Calculated properties

## MgAg4Ga4 [C2/m]
r2SCAN meta-GGA results
unscreened Drude plasma frequency ħω_p: 6.72 eV
smallest principal value of unscreened ħω_p: 6.50 eV
lowest bulk plasmon energy: 11.52 eV
Q_LSP (−ε′/ε″) at 633 nm: 1.3
total solar absorptance of an opaque surface: 21 %
luminous transmittance of a 10 nm thick film: 23 %

## Ca2Cu4Ga5 [Immm]
r2SCAN meta-GGA results
unscreened Drude plasma frequency ħω_p: 4.38 eV
smallest principal value of unscreened ħω_p: 3.22 eV
lowest bulk plasmon energy: 13.11 eV
Q_LSP (−ε′/ε″) at 633 nm: 0.33
total solar absorptance of an opaque surface: 37 %
luminous transmittance of a 10 nm thick film: 26 %

## ZrTiSnC [P-3m1]
r2SCAN meta-GGA results
unscreened Drude plasma frequency ħω_p: 4.12 eV
smallest principal value of unscreened ħω_p: 2.35 eV
lowest bulk plasmon energy: 16.15 eV
total solar absorptance of an opaque surface: 47 %
luminous transmittance of a 10 nm thick film: 24 %
hyperbolic bandwidth: 0.00 eV

## CuP2 [C2/c]
r2SCAN meta-GGA results
unscreened Drude plasma frequency ħω_p: 4.48 eV
smallest principal value of unscreened ħω_p: 2.91 eV
total solar absorptance of an opaque surface: 53 %
luminous transmittance of a 10 nm thick film: 29 %
hyperbolic bandwidth: 0.14 eV
mean imaginary part of the interband dielectric function from 800 to 2500 nm: 12